Formula, Space group, System, Functional, Result
Zn₄SSeTe₂, I4̄, "O_Se, on 1 of 4 sublattice sites", r2SCAN, lattice constant a 5.764 Å; lattice constant c 11.41 Å; mean distance from the doped site to its 4 nearest neighbours 2.066 Å; change in volume per atom -3.694 %
Zr₄TiIn₅, P4/mmm, "(110)-oriented surface, 6.5 Å thick film", PBEsol, work function 3.97 eV
Zr₃Ir, Pm3̄n, -, PBEsol, formation energy -0.46 eV/atom
SrLa₄Pt₄, I4/m, "(100)-oriented surface, 4.8 Å thick film", PBEsol, surface energy 0.76 J/m2
Ti4Rh3, R-3, "neutral Ti vacancy (next to 8 Ti), 28-atom cell, Rh-rich", PET-MAD-S 1.6 (machine-learned potential), formation energy -0.30 eV
Mo₅Ag₂, I4/mmm, -, r2SCAN, formation energy 0.31 eV/atom
AgSO₄, I4̄, "Se_O, on 1 of 16 sublattice sites", PBEsol, substitution energy 1.37 eV
CsGaBr₄, Pnma, "(001)-oriented surface, 10.0 Å thick film", AM05, surface energy 0.02 J/m2